Simulation summary

Q: What does r2SCAN + Landauer transport give for Mn substituting for Si at the (131) twin boundary in C54 TiSi2 (1.37 solute atoms per nm², with a the shortest axis and c the longest) (remark: this method missed its lab check on pure metals' clean boundaries; what a magnetic solute adds depends strongly on the functional; may not be converged)?
A: The solute contribution to the specific grain boundary resistance is -0.090 fΩ m², the ASR (area-specific resistance) is 1.85 fΩ m², the mean reflection coefficient for electrons is 53.6 % and the area-normalized Landauer conductance is 0.2894 ×10¹⁵ S/m².

Q: What does HSE06 on r2SCAN geometries give for substitutional Ni on the In site at the P-core undissociated 60° dislocation in InP (No. 216) (Burgers vector 1/2⟨110⟩, line along ⟨110⟩, glide plane (111), core structure: glide set, with a 5/7 ring and a single period, one defect per 16.7 Å of line) (remark: the same calculation in r2SCAN missed its lab check in Si)?
A: The dislocation binding energy of the defect with charge 0, positive if attractive is 0.87 eV.

Q: What does rev-vdW-DF2 give for the band of the Si-N stretch of NH2 bonded to Si (3 modes per cell) at the reacting site before the step N-H* + Hf(NEtMe)4 → N-Hf(NEtMe)3* + HNEtMe on (101) surface of α-cristobalite SiO₂ with 4.9 NH₂ groups per nm² (slab model with a cell area of 1.6 nm²) (remark: one of several forms of this termination)?
A: The average bond length for the stretching mode is 1.719 Å.

Task: estimate the r²SCAN result for palladium hopping between interstitial positions in theta-Al₂O₃ (path: the lowest for long-range travel along one line, charge +2) (remark: a rival form or path lies close; a doubtful electronic state; it may have changed its form; not checked against measurements).
Answer: E_m at -2% biaxial (001) in-plane strain 1.641 eV

Q: What does RPBE on r2SCAN geometries give for rhenium hopping between interstitial positions in N₂TaTi (No. 141) (ordered alloy) (remark: not checked against measurements)?
A: The diffusion barrier along [100] is 1.30 eV, the 3D migration barrier is 1.44 eV and the transition-state solution energy of Re, highest saddle, vs. elemental bulk Re is 9.94 eV.

Task: estimate the r2SCAN + one-dimensional multiphonon theory with HSE06 coupling result for the Ca_{Ga} defect in beta-Ga₂O₃ (Ga site with O coordination number 6 and average bond distance 2.00 Å, supercell moment 1 μB for charge 0, 0 μB for charge -1) (remark: the host also self-traps holes; from an extrapolated curve; near or past the s-wave limit, so it only shows fast capture; such values missed their lab check badly, and real capture can be far faster).
Answer: direct non-radiative multiphonon capture cross-section for holes at 300 K, defect initially in charge state -1 1.1e-13 cm²

Q: What does transition-state theory with Eckart tunneling on CCSD(T)//ωB97X-D3(BJ) give for the gas-phase reaction SiCl₂(OCH₃)₂ + CH₃OH → SiCl(OCH₃)₃ + HCl (remark: the same calculation in ωB97M-V missed its lab check on rates; part of the path wasn't followed, so the barrier may be higher)?
A: The log10(k_∞/cm³ molecule⁻¹ s⁻¹) at 100 °C is -24.0, the log10(k_∞/cm³ molecule⁻¹ s⁻¹) at 200 °C is -22.1, the log10(k_∞/cm³ molecule⁻¹ s⁻¹) at 300 °C is -20.8 and the log10(k_∞/cm³ molecule⁻¹ s⁻¹) at 400 °C is -19.8.

Task: estimate the r2SCAN on HSE06 geometries result for V_{O}-Mg_{Zr} in monoclinic O₂Zr (charge -1, spin 1/2, on the O site with 3 Zr at a mean 2.09 Å, about C1 symmetry, nucleus: Zr with 6 O at 2.05 to 2.26 Å, 3.43 Å from the atom with the most spin) (remark: hardly checked against measurements for such a metal; the orbital term is left out, and may be large; the isotropic part lacks core polarization; in a test radical the isotropic part was over 25% off the all-electron value).
Answer: ⁹¹Zr anisotropic hyperfine coupling constant b (A∥ = a + 2b) -11.4 MHz

Task: estimate the HSE06 (partly with r2SCAN force constants) + T-matrix and Boltzmann transport result for the Ti_{C} defect in 4H-CSi (4H polytype, C(h) site, +1 charge state, 1 unpaired electron, off-site Ti akin to an interstitial adjacent to a vacancy, no phonon–carrier scattering, directional average) (remark: the same calculation in r2SCAN missed its lab check on dopants that give free carriers; the defect's scattering is probably a little low; leaves out scattering by the defect's spin or reorientation; from a small supercell, whose images affect the defect strongly).
Answer: defect concentration giving Δκ_L/κ_L,0 = −10% at 300 K 2.4e+18 per cm³ and defect concentration giving Δκ_L/κ_L,0 = −50% at 300 K 3.9e+19 per cm³

Q: What does PBEsol give for Bi impurity at the bcc Mo Σ7 (321)[1̄11] symmetric tilt GB (solute coverage of one atom per 0.93 nm²) (remark: only its sign in r2SCAN was checked against measurements)?
A: The Rice-Wang embrittlement energy per solute atom, signed negative for embrittlers and positive for cohesion enhancers, solute at its lowest-energy site on either fracture surface is -2.84 eV.

Task: estimate the PBEsol result for Al transport along the Σ11 (113)/[11̄0] symmetric tilt grain boundary in face-centred cubic Ir (remark: the same calculation in r2SCAN missed its lab check).
Answer: activation energy Q for diffusion parallel to [11̄0], incl. any defect formation 2.89 eV, activation energy Q for diffusion parallel to [332̄], incl. any defect formation 4.11 eV, activation energy in the easiest direction minus the bulk value -1.56 eV and effective boundary activation energy with segregation, Q_gb + E_seg, minus the bulk activation energy (lowest-Q direction) -1.79 eV

Task: estimate the result of a mean-field microkinetic model on rev-vdW-DF2 (worse than guessing on published processes) for a thermal MoOCl₄–Si₂Cl₆–H₂ ABC ALD cycle for MoSi₂ on the Mo/Si-terminated (110) face of tetragonal MoSi₂ (doses: 10 Pa for 2 s then 100 Pa for 10 s then 100 Pa for 10 s, with 5 s purges) (remark: this model missed its lab check; some by-products' volatility is assumed; rests on which adsorbates are assumed to crowd each other; the precursor may go on decomposing, so the real window may end far lower; the film may be impure; by-products leave only because the model's crowding weakens their binding; a dose's limit may be the assumed depth at some temperatures).
Answer: low-temperature edge of the ALD window for temperatures scanned from 50 to 400 °C 375 °C and T_max of the ALD window (temperature scan from 50 to 400 °C) 400 °C

Task: estimate the r2SCAN+rVV10 result for a parallel-plate capacitor of wurtzite-type Al₀.₆₇Sc₀.₃₃N(0001) with both Mo(110) plates grounded (8 cation planes thick, ordered alloy with zigzag chains of the rarer cation, bcc Mo strained to fit the film, abrupt single-domain model, with 1/3 N added for each outermost cation at its top interface, polarized away from the top interface, at the interface that the polarization points toward) (remark: not checked against measurements; an electrode reconstructed).
Answer: film–electrode spacing, measured from the outermost cations to the first electrode plane 2.59 Å, vertical buckling in the electrode's terminating layer at the interface 0.42 Å, areal charge density σ of the nearer electrode half from Bader analysis -3.20 e/nm², average net charge on the film's outermost nitrogen atoms from Bader analysis -2.21 e and z(outermost N) − z(outermost cations) in the film (z pointing outward) -0.31 Å

Task: estimate the r2SCAN+rVV10 result for a single W adatom on the Ru_0.75Pb_0.25 top layer of Ru(0001) (remark: this method missed its lab check on metal adatoms; the adatom is metastable, as it's lower once it enters or rearranges the surface; the program warned about an electronic state; the slab's magnetism may be an artefact; the added element's arrangement is assumed).
Answer: adsorption energy relative to the free atom (negative = bound) -6.088 eV

Q: What does RPBE on r2SCAN geometries give for vacancy-assisted palladium migration in C₂SiTi₃ (No. 194) (replacing silicon, with a silicon-site vacancy as its partner) (remark: not checked against measurements; activation energies built on it missed their lab check)?
A: The in-plane migration barrier, (001) plane is 0.71 eV and the E_saddle,max (solute hops) − E_min (solute–vacancy pair) is 0.26 eV.

Q: What does RPBE//rev-vdW-DF2 give for atomic Al adsorbed on Al/Ru-terminated RuAl(110) (remark: the same calculation in rev-vdW-DF2 missed its lab check)?
A: The formation energy referenced to solid Al is -0.63 eV.

Q: What does PBEsol on r2SCAN geometries give for vanadium incorporated on the tantalum sublattice in N₃Ta₄ (No. 139) (B1-derived structure with ordered vacancies, energetically preferred inequivalent site)?
A: The V site moment, m(V) is 0 μ_B.

Task: estimate the HSE06 result for a Si dangling bond (backed by three N) near the interface of Si3N4 on GaN(1-100) (4.5 Å into the amorphous Si3N4 from interface 1) (remark: one site in one model).
Answer: net spin magnetic moment in charge state +1 0.00 μ_B, minimum bond length at the Si atom (Si–N bond), charge state +1 1.647 Å and net atomic charge on the Si atom from IAO population analysis, charge state +1 1.49 e

Q: What does r²SCAN give for Be on Ga's site next to a vacancy of N in wurtzite GaN (P63mc) (net spin 0 μB at charge +2 and 1 μB at charge +1) (remark: one charge is never the lowest (negative U); such values missed their lab check)?
A: The lattice relaxation energy in charge state +2, starting from the relaxed structure of charge state +1 is 0.86 eV, the Huang–Rhys factor for lattice relaxation after the charge-state change +1 → +2, evaluated in charge state +2 is 39, the effective harmonic phonon energy of the q = +2 potential energy curve in the +2/+1 configuration coordinate diagram is 19 meV, the lattice relaxation energy in charge state +1, starting from the relaxed structure of charge state +2 is 0.97 eV, the Huang–Rhys factor for lattice relaxation after the charge-state change +2 → +1, evaluated in charge state +1 is 41 and the effective harmonic phonon energy of the q = +1 potential energy curve in the +2/+1 configuration coordinate diagram is 21 meV.

Task: estimate the RPBE//r2SCAN+rVV10 result for the removal of one surface atom as GeBr4(g) on Ge(110):H (one H per top Ge atom) after 4.4 nm⁻² of the H is displaced by Br (in-plane supercell area: 1.36 nm2) (remark: not checked against measurements; an upper bound).
Answer: ΔE_rem (minimum over sites found, any ligands supplied by the surface) 2.82 eV

Task: estimate the r²SCAN result for interstitial F at the Si-terminated NiSi₂(111)/Ta-terminated WC-type TaN(0001) coincidence interface (one impurity atom per 0.88 nm², near-coincidence match of 7:12 surface cells, in-plane rotation 10.9°, misfit accommodated by straining TaN -1% and -1%) (remark: this method missed its lab check; an idealized interface, with no sites tried inside the TaN; the host has moments that may be an artifact; the conductor would break within itself first).
Answer: Rice-Wang change in work of separation per solute atom, solute on the TaN fracture surface (negative if embrittling) -2.92 eV and ΔW_sep (solute on the TaN fracture surface) -0.53 J m-2

Q: What does ωB97M-V//ωB97X-D3(BJ) give for the gas-phase reaction of Mo(CH₂CHCHCH₂)₂ with CH₄ giving the oxidative-addition product MoH(CH₂CHCHCH₂)₂(CH₃) (remark: this method missed its lab check on activation energies; one step's saddle wasn't found in DFT)?
A: The 298 K enthalpy of the transition structure for elementary step 2 of 2 on the singlet PES relative to infinitely separated reactants is 12.7 kJ mol⁻¹.

Q: What does rev-vdW-DF2 give for a bilayer of WSiGeN4 (N-Ge-N-W-N-Si-N from the bottom) on MoSi2N4 sliding from AbBcBbA BaAcAaB to AbBcBbA CbBaBbC stacking (sites lettered from the bottom, anions in capitals, strained to a common lattice) (remark: not checked against measurements)?
A: The unit cell length a is 2.930 Å, the change in electrostatic potential difference across the slab (vacuum above minus vacuum below) is -84.8 mV, the switchable 2D polarization (half the absolute change in out-of-plane dipole moment per unit area) is 0.376 pC/m and the peak interlayer shear stress (out of AbBcBbA BaAcAaB stacking) is 1009 MPa.

Task: estimate the DD-PBE0 on HSE06 geometries result for Zn on Al's site next to Zn on Al's site in wurtzite AlN (P63mc) (charge +1, spin 3/2, about Cs symmetry, nucleus: Al with 4 N at 1.88 to 1.89 Å, 3.73 Å from the atom with the most spin, mean of 2 alike).
Answer: ²⁷Al quadrupolar coupling constant -2.28 MHz and spin density integrated over the atom's Voronoi cell 0.001 electrons

Task: estimate the HSE06 on r2SCAN geometries result for an O atom (bonded to 1 In and 2 Ga; 3.41 Å from the defect) at an O vacancy (charge 0; the missing O was bonded to 1 In, 2 Ga and 1 Zn; nearest metals In at 1.6 Å, Ga at 1.7 Å, Ga at 2.3 Å, Zn at 2.8 Å and Ga at 3.4 Å) in amorphous mixed oxide of indium, gallium and zinc in the atomic proportions 2:3:1 (remark: such values missed their lab check; a learned potential made the glass).
Answer: NQCC C_Q for ¹⁷O 5.05 MHz

Task: estimate the HSE06 on r2SCAN geometries result for an O atom (neighbours Zn at 1.89 Å (which has 3 O), Zn at 1.97 Å (4 O), Zn at 2.01 Å (4 O), In at 2.23 Å (4 O); 3.37 Å from the defect) at an O vacancy holding one H (charge 0; as H on metal; the missing O was bonded to 3 In; nearest metals In at 2.1 Å, In at 2.2 Å, In at 2.8 Å, In at 3.5 Å and Zn at 3.6 Å) in amorphous In-Zn oxide (In:Zn = 1:5) (remark: a learned potential made the glass; it may ionize in a larger cell; this form is never the stable one in HSE06).
Answer: s-orbital spin population in the atom's PAW sphere 0.009 electrons and p-projected spin density integrated over the atomic PAW sphere 0.056 electrons

Task: estimate the rev-vdW-DF2 on r2SCAN+rVV10 geometries result for the reaction Si-O + H2 → Si-H + H-O of one molecule with one Si-O bond in amorphous SiOₓ with x = 1.5 (modelled as Si44O66) (at one 1.62 Å bond picked as typical, with the attacked Si bonded to 3 O and 1 Si, and the leaving O to 2 Si at an angle of 148° to the bond) (remark: the same calculation in r2SCAN+rVV10 missed its lab check on reaction energies; the glass is a bond-switching model).
Answer: reaction energy ΔE referenced to the isolated molecule and the bare glass, negative if favorable 1.66 eV

Task: estimate the binary-encounter-Bethe (BEB) theory on G0W0 levels//ωB97X-D3(BJ) result for gaseous W(CO)4(PF3) (name: tetracarbonyl(trifluorophosphine)tungsten) (remark: not checked against measurements).
Answer: electron-impact TICS at 10 eV 0.840 Å², electron-impact TICS at 12 eV 1.84 Å², electron-impact TICS at 15 eV 3.24 Å², electron-impact TICS at 20 eV 7.21 Å², electron-impact TICS at 30 eV 14.4 Å² and electron-impact TICS at 50 eV 21.1 Å²

Q: What does r2SCAN+rVV10 give for the reaction Si-O + NH3 → Si-NH2 + H-O of one molecule with one Si-O bond in Zn₂SiO₄ glass (attack at Si with 4 O nearest neighbors, breaking a typical 1.63 Å bond to O, which has 1 Si and 2 Zn neighbors and bond angles of 124° and 129° with that bond) (remark: barely checked against measurements; a learned potential made the glass; other bonds change too; probably about 0.2 eV too low, to judge by coupled cluster on molecules; the search is unsure in glasses with a metal; includes the molecule's move from another atom, where it may react more easily; the attacked bond doesn't fully break)?
A: The E_a (from the molecule's lowest state next to the bond) is 1.66 eV.

Task: estimate the PBEsol on r2SCAN+rVV10 geometries result for a wurtzite Al₀.₆₇Sc₀.₃₃N(0001) film sandwiched between Ti-terminated TiN(111) electrodes under short-circuit conditions (8 cation planes thick, ordered alloy with zigzag chains of the rarer cation, rock-salt TiN strained to fit the film, abrupt single-domain model, with Hf in place of all the outermost cations at its top interface, polarized away from the top interface) (remark: not checked against measurements; the electrode is strained by up to 5.6%).
Answer: top-interface CBO shift from the stoichiometric-interface value 0.00 eV

Task: estimate the HSE06 result for As on Ga's site in CuAu-I ordered InGaAs2 (P-4m2) (net spin 1 μB at charge +1 and 0 μB at charge 0).
Answer: (0/+) thermodynamic transition level above the valence band edge 0.56 eV and (0/+) thermodynamic transition level below the conduction band edge 0.06 eV

Q: What does ωB97M-V/C-PCM//B3LYP-D4 give for the aqueous cleavage of the Si-C bond of Si(OH)F2-CH2SiH3 (a cluster model of SiC or SiCO) by NH2O⁻ (3 further explicit waters, etchant at 1 mol/L, associative path) (remark: this method missed its lab check)?
A: The Δ‡G at 25 °C (greatest increase from the reactants or any preceding local minimum, counting those off the path) is 123.2 kJ mol⁻¹ and the log10(k_Eyring/s⁻¹) per bond at 25 °C with 1 mol/L etchant is -8.8.